r²SCAN gives SiV5 (Cmmm, no. 65) a unit cell dimension a of 4.074 Å, a b of 12.28 Å, a lattice constant c of 3.123 Å, a ρ of 6.012 g/cc, a ⟨d_NN⟩ of 2.536 Å and a smallest first-neighbour distance of vanadium of 2.504 Å.
rev-vdW-DF2 predicts that ZrIr2Pt (Cmmm) has a DOS near E_F (about ±0.4 eV) of 0.546 states/eV per atom.
WC predicts that SbTeZn2 (P-6m2, no. 187) (remark: doubtful) has a mean Fermi speed of 8.921 10⁵ m/s.
vdW-DF-C09 predicts that Ir5PTi (P4/mmm, no. 123) has a formation energy from the elements of -0.5 eV atom⁻¹.
GAM predicts that AgAl (P4/nmm, no. 129) (remark: doubtful: it relaxed to a cell whose proportions differ from the given one's by over 8%) has a DOS near E_F (about ±0.4 eV) of 0.251 states/eV per atom.
GGA-PBEsol predicts that CdNa2P2Zn (P-6m2, no. 187) has a Voigt–Reuss–Hill shear modulus of 23.46 GPa, an E_Hill of 58.78 GPa, a C11 of 129.1 GPa, a C12 of 59.98 GPa and a C13 of 14.46 GPa.
MS1 gives AgCu3Ni (Imm2, no. 44) ((001)-plane biaxial strain: +3%) a DOS near E_F (about ±0.2 eV) of 0.442 states/eV per atom.
PET-OMat-S (machine-learned potential) predicts that Mg4Se2SnTe3 (R3m, no. 160) (biaxially strained by +2% in the (0001) plane, cell otherwise fixed) has a lowest zone-center optical phonon frequency (negative if imaginary) of 39.58 cm^-1.